Computed values

We ran r2SCAN+D3(BJ) on hafnium titanium telluride (HfTiTe4) (P2/m, monoclinic) and found that its mean interatomic distance between hafnium and its 6 nearest neighbouring atoms is 2.854 Å.

When Ti2HfTaC2N2 (C2/m) (2 + 2 superlattice) is calculated with DFT (r2SCAN), the mean interatomic distance between hafnium and its 6 nearest neighbouring atoms is 2.241 Å and the mean interatomic distance between tantalum and its 6 nearest neighbouring atoms is 2.209 Å.

When hafnium tin sulfide (HfSnS4) (C2/m, monoclinic) is calculated with r2SCAN+D3(BJ), the mean interatomic distance between hafnium and its 6 nearest neighbouring atoms is 2.550 Å.

We ran DFT (PBEsol) on Cr2HfZrTa2C6 (Pmm2, orthorhombic) (superlattice with 1/1 periodicity) and found that its mean interatomic distance between hafnium and its 6 nearest neighbouring atoms is 2.240 Å.